Simulation summary

Task: estimate the LAK + Boltzmann transport with a constant relaxation time result for Rh3Tl2S2 (R-3m) (r2SCAN structure) (remark: the same calculation in r2SCAN missed its lab check on Hall coefficients for a constant mean free path).
Answer: weak-field ordinary Hall coefficient at 295 K with the magnetic field along the a axis 3.35 ×10⁻¹⁰ m³/C, ordinary part of the weak-field Hall coefficient at 295 K for H//c (RH < 0 if electron-like) 10.2 ×10⁻¹⁰ m³/C and ordinary ⟨RH⟩ (295 K, B → 0, orientation average) 5.65 ×10⁻¹⁰ m³/C

Q: What does PBEsol + Boltzmann transport with a constant mean free path give for LiRh₂Si₂ (P4/mbm, No. 127) (r2SCAN-optimized geometry) (remark: the same calculation in r2SCAN missed its lab check; the mean Hall coefficient's sign depends on the scattering that is assumed)?
A: The weak-field ordinary Hall coefficient at 295 K with the magnetic field along the a axis is 1.96 ×10⁻¹⁰ m³/C, the ordinary part of the weak-field Hall coefficient at 295 K for H//c (RH < 0 if electron-like) is -2.81 ×10⁻¹⁰ m³/C and the ordinary ⟨RH⟩ (295 K, B → 0, orientation average) is 0.369 ×10⁻¹⁰ m³/C.

Q: What does r²SCAN on r²SCAN+rVV10 geometries give for a C atom (in C7H20NSi, which has no bond to the surface; bonded to 2 H, N and C; one of 2 alike) of reacted SiMe3(NEt2) (turned into C7H20NSi (with H from the slab, with no bond to the surface)) on amorphous SiO2 with 4.1 OH per nm² (coverage 0.69 per nm²) (remark: one small patch, and a learned potential made the glass; the surface is metastable, as it has a lower form; other products may be lower)?
A: The ground-state Bader charge of C is 0.30 e, the Q_Bader of C (final state, incl. core-hole charge) is -0.76 e and the number of electrons gained by the adsorbate on core-hole formation from Bader analysis, which overestimates the charge transfer is 0.06.

Task: estimate the optB88-vdW//rev-vdW-DF2 result for the elementary step CH₃C(O)N* + * → CH₃CO* + N* on Ni(111) (remark: the same calculation in rev-vdW-DF2 missed its lab check).
Answer: activation energy from the adsorbed reactant 1.02 eV

Q: What does harmonic transition-state theory on optB88-vdW//rev-vdW-DF2 give for the reaction CH3CHCHC* → CH3CCHC* + H* on Co(0001) (remark: the same calculation in rev-vdW-DF2 missed its lab check on barriers)?
A: The log10 of the forward rate constant in s⁻¹ at 200 °C is 9.0, the log10 of the forward rate constant in s⁻¹ at 300 °C is 9.8, the log10 of the forward rate constant in s⁻¹ at 400 °C is 10.3 and the log10 of the backward rate constant in site⁻¹ s⁻¹ at 300 °C and unit coverages is 8.9.

Task: estimate the PBEsol result for a vacancy on O's site in ZnInGaO₄ (IGZO) (R3m, No. 160) (ordered crystal model, uncharged defect, O site in a 1 Zn/3 In coordination shell) (remark: a lower structure may have been missed; this charge state may not be the stable one).
Answer: distance of the nearest zinc neighbor from the vacancy center 1.77 Å and radial distance r from the vacancy site to each of the 3 nearest In atoms 2.17 Å

Task: estimate the CCSD(T)//ωB97X-D3(BJ) result for the gas-phase dissociative ionization e⁻ + WHCl → WH + Cl⁺ + 2 e⁻ (remark: not checked against measurements).
Answer: thermochemical threshold at 0 K 17.20 eV

Task: estimate the r²SCAN+rVV10 result for a C atom (in C2H6N; bonded to 3 H and N; one of 2 alike) of the adsorbed product of the step SiMe3(NMe2) → SiMe3* + NMe2* on bare W(110) (coverage 0.88 per nm²) (remark: the product may have lower forms).
Answer: d(C–H) 1.10 Å, d(C–N) 1.47 Å and height above the topmost non-hydrogen atom of the adsorbate-free surface 2.7 Å